DFT results

When Ta4MoFe3 (Pmmm) is calculated with r2SCAN, the density of electronic states at ε_F is 0.66 per eV per atom.